| formula | space group | system | method | remark | result | lab value |
|---|---|---|---|---|---|---|
| α-MoB2 | P6/mmm | - | PBEsol+DMFT | - | largest lasting magnetic moment of any d shell in the paramagnetic regime 0.162 Bohr magnetons; maximum instantaneous local moment of a d shell 1.746 Bohr magnetons; quasiparticle mass enhancement 1/Z 1.137 | - |
| Sc2FeGa4Ge2 | I4/mmm, No. 139 | - | PBEsol | - | DOS near EF (about ±0.2 eV) 0.398 states/eV per atom; Voigt–Reuss–Hill shear modulus 47.20 GPa; modulus of elasticity (Hill average) 122.2 GPa; elastic constant C11 167.6 GPa; elastic constant C12 47.54 GPa; elastic constant C13 70.81 GPa | - |
| calcite-type InBO3 | - | under uniaxial strain of +1% in the [1-100] direction | PBEsol | - | strain energy 0.636 meV atom⁻¹; uniaxial stress (tension positive) 2.161 GPa | - |
| Ga7P2N2Sb3 | R3m, No. 160 | - | PBEsol | - | E_f 0.01 eV/atom | - |
| Sc2Ti2O7 | Fd-3m, No. 227 | P = 8 GPa | rigid-ion Morse (force field) | - | volume per atom 10.7 Å^3/atom | - |
| tetragonal SrCuO2 | - | (100)-plane biaxial strain: -1.2% | HSE06 | - | volume per atom 13.0 Å^3/atom | - |
| InGa4Sb5 | Cm, No. 8 | - | MACE-MPA-0 (machine-learned potential) | - | Debye temperature ΘD from the average sound velocity 222.1 K | - |
| Au2PbSb | P4/mmm, No. 123 | - | optB88-vdW | - | DOS near EF (about ±0.2 eV) 0.459 states/eV per atom; mean magnitude of the group velocity on the Fermi surface 10.68 10⁵ m/s; elastic constant C11 92.12 GPa; elastic constant C12 87.19 GPa; elastic constant C13 32.88 GPa; elastic constant C33 154.8 GPa | - |
| VHg | R-3m | - | SCAN+rVV10 | not the ground state; doubtful: it relaxed to a cell whose proportions differ from the given one's by over 8% | volume per atom 18.5 Å^3/atom | - |
| Si | C2/m, No. 12 | - | DD-r²SCANH | - | computed minimum vertical band gap 1.106 eV | Si (diamond, Fd-3m): smallest direct gap 3.45 eV (single crystal, onset of direct transitions) |
| CaGe4O9 | C2 | +0.5% biaxial strain in the (010) plane | PBEsol | - | conduction-band effective mass 0.34 m_0 | - |
| C8H6N2O2Te4 | P-1, No. 2 | - | rVV10 | - | lowest zone-centre optic mode frequency (negative when imaginary) 36.59 cm-1 | - |
| TaPd6Zn | P4/mmm | - | r²SCAN+SOC | - | DOS near EF (about ±0.2 eV) 0.362 states/eV per atom | - |
| YCo2Si2 | I4/mmm | at 5 GPa | PBEsol | - | volume per atom 13.9 Å^3/atom | - |
| Pd12AuPb3 | P4/mmm, No. 123 | - | PET-OMat-S (machine-learned potential) | - | elastic constant C44 52.14 GPa; Poisson's ratio νH in the Hill approximation 0.370; polycrystalline longitudinal elastic wave velocity vl 3.761 km/s; polycrystalline shear wave velocity 1.711 km/s; Debye temperature ΘD from the average sound velocity 223.3 K | - |
| In3GaP3Bi | Cm, No. 8 | - | PBEsol | - | volume per atom 26.6 Å^3/atom | - |